Calculated properties

| formula | symmetry | case | functional | remark | result | observed |
|---|---|---|---|---|---|---|
| ordered W$_{0.5}$Mo$_{0.5}$S$_4$ | P1, no. 1 | - | r2SCAN+D4 | - | ρ 3.81 g/cm³; energy relative to competing phases 21 meV per atom | - |
| BaIr2O5 | Imma | - | DFT (r2SCAN) | - | ρ 9.24 g/cm³; energy relative to competing phases 23 meV per atom; cohesive energy of the solid 5.29 eV atom⁻¹; electronic DOS g(E$_F$) 0.50 per eV per atom | - |
| La$_3$Mn$_2$N$_6$(110) | I4/mmm, no. 139 | - | DFT (r2SCAN) | - | ionization potential 3.8 eV | - |
| Li$_2$GeIrO$_6$ | Pnn2, no. 34 | - | DFT (r2SCAN) | - | theoretical bandgap energy 0.8 eV | - |
| AlTi$_3$N$_5$ | Cm, no. 8 | - | DFT (r2SCAN) | - | ΔH$_f$ -1.6 eV atom⁻¹ | - |
| BaMn$_3$S$_4$ | R$\bar{3}$m, no. 166 | - | DFT (r2SCAN) | - | theoretical bandgap energy 1.0 eV | - |
| V2FeIr | P42/mmc | - | DFT (r2SCAN) | the magnetic order is undecided | net spin moment 0.7 Bohr magnetons per atom | - |
| Ti3Mn3SnGe2 | P-62m | - | DFT (r2SCAN) | - | bulk modulus B$_0$ 105 GPa | - |
| Tm$_3$ScS$_6$ | C2/m, no. 12 | - | DFT (r2SCAN) | - | shear modulus μ 39 GPa; Young's modulus of elasticity 96 GPa | - |
| AgScIr$_2$O$_6$ | P$\bar{1}$, no. 2 | - | DFT (r2SCAN) | - | ρ 9.01 g/cm³; energy relative to competing phases 48 meV per atom; cohesive energy of the solid 5.34 eV atom⁻¹; electronic DOS g(E$_F$) 0.33 per eV per atom | - |
| niobium dioxyfluoride | Cc, no. 9 | - | DD-RSH-CAM with spin-orbit coupling | - | theoretical DD-RSH-CAM direct–fundamental gap difference E$_g$,dir − E$_g$ 0.00 eV | - |
| columbite-type magnesium niobate | - | NSP calculation | DFT (r2SCAN) | - | ρ 4.91 g/cm³; cohesive energy of the solid 6.46 eV atom⁻¹ | MgNb2O6 (magnocolumbite, Pbcn): density = 4.99 g/cm³ |